Computed values

one-shot HSE06 on r²SCAN+rVV10 orbitals and geometries predicts that a freestanding anatase (I41/amd) TiO2 (101) slab with 6 cation layers (2×1 cell, bare, doped with 1 N for O and 1 F for O per 39 Å² cell, dopants in the second cation layer) (remark: not checked against measurements; one-shot gaps come out too wide in this compound; the k-mesh can miss a band edge) has an electron affinity (face near the dopants) of 4.06 eV, an electron affinity (far face) of 4.26 eV and a calculated band gap (counting any surface states) of 3.5 eV. r²SCAN+rVV10 predicts that an unsupported (010) nanosheet comprising 6 cationic layers of antipolar Pbca-HfO2 (reference cell for hkl: 10.0 × 5.2 × 5.0 Å, O → NH substitutions per face: 2 per 50 Å²) (remark: not checked against measurements; sensitive to the arrangement of H; the k-mesh can miss a band edge) has an electron affinity (from the bulk band edge, mean of both faces) of 3.02 eV. r²SCAN+rVV10 gives an unsupported 5-cation-layer ZrO2 (111) slab cleaved from the centrosymmetric orthorhombic Pbcn phase (reference cell for hkl: 5.0 × 5.6 × 5.2 Å, O → NH substitutions per face: 2 per 48 Å²) (remark: not checked against measurements; the Pbcn crystal isn't quite a minimum; it may have no barrier to the lower form; sensitive to the arrangement of H; only metastable; the k-mesh can miss a band edge) an electron affinity (from the bulk band edge, mean of both faces) of 1.86 eV. one-shot HSE06 on r²SCAN+rVV10 orbitals and geometries predicts that a free-standing (111) film of 6 cation layers cut from cubic (fluorite, Fm-3m) CeO2 (1×2 cell, bare, doped with 1 Zr for Ce per 102 Å² cell, dopants in the middle layers) (remark: not checked against measurements; one-shot gaps come out too wide in this compound; the k-mesh can miss a band edge) has an electron affinity (mean of both faces) of 2.74 eV and a calculated band gap (counting any surface states) of 4.4 eV. one-shot HSE06 on r²SCAN+rVV10 orbitals and geometries predicts that an isolated slab of 6 cation layers cleaved from bulk Fm-3m fluorite CeO2 parallel to (111) (1 × 2 lateral supercell, no passivation, Y_Ce ×2 and V_O ×1 per 102 Å² cell, dopants in the mid-slab layers) (remark: not checked against measurements; one-shot gaps come out too wide in this compound; the k-mesh can miss a band edge) has an electron affinity (face with the higher vacuum level) of 2.81 eV, an electron affinity (face with the lower vacuum level) of 2.69 eV and a calculated band gap (counting any surface states) of 4.4 eV.